{"compound": "Ca2MnN2", "space_group": "C2/m", "method": "DFT-HSE06", "remark": "not the ground state; doubtful", "volume per atom [Å³ per atom]": 15.5}